Simulation summary

PBE+D3(BJ) run on PtSTe (space group #164), bismuth at the tellurium position (BiTe), substituted fraction x = 1/8 finished: energy of substitution = 0.17 eV